Simulation summary

WBr5/SiH4/H2 thermal ALD of WSi2 (dosed in that order) on Si-terminated t-WSi2(112) (t = tetragonal), doses: 10 Pa for 2 s then 100 Pa for 10 s then 100 Pa for 10 s, with 5 s purges by a mean-field microkinetic model on RPBE//rev-vdW-DF2 (worse than guessing on published processes) (remark: this model missed its lab check; growth from the precursor alone may be false; some by-products' volatility is assumed; saturation is unsure, as dense layers rebuild the surface; no growth of WSi2; that may be false, as this functional puts deposition too far uphill; not yet steady) => net Si deposition per ALD cycle at 100 °C -0.10 atoms/nm², net W deposition per ALD cycle at 100 °C 0.00 atoms/nm²
Ru substituting for Al at the Σ3 (111)[1-10] symmetric tilt grain boundary in CsCl-type RuAl, 6.49 solute atoms per nm² by PBEsol + Landauer transport (remark: the same calculation in r2SCAN missed its lab check on pure metals' clean boundaries; may not be converged) => segregation-induced change in GB specific resistance -0.25 fΩ m², resistance-area product 1.25 fΩ m², ⟨R⟩, average electron reflection probability 63.4 %, G/A (Landauer) 0.5080 ×10¹⁵ S/m²
gas-phase protolysis MoH2Cp2 + HCOOH → MoH2(HCOO)Cp + CpH by PBE0-D3(BJ)//ωB97X-D3(BJ) (remark: the same calculation in ωB97M-V missed its lab check on transition metals' reaction enthalpies; a ground state's spin is unsure) => ΔH_rxn at 298 K 155.5 kJ mol⁻¹
non-crystalline Ga2O3, O atom (neighbours Ga at 1.85 Å (which has 4 O), Ga at 1.89 Å (4 O), Ga at 2.05 Å (5 O); 3.57 Å from the defect) at an O vacancy (charge 0; the missing O was bonded to 2 Ga; nearest metals Ga at 1.3 Å, Ga at 1.6 Å, Ga at 3.0 Å, Ga at 3.5 Å and Ga at 3.7 Å) by HSE06 ΔSCF on r²SCAN geometries (remark: not checked against measurements; a learned potential made the glass; includes a lasting rearrangement of the glass) => core-electron binding energy shift ΔCEBE of O 1s from the O mean in the defect-free film -0.25 eV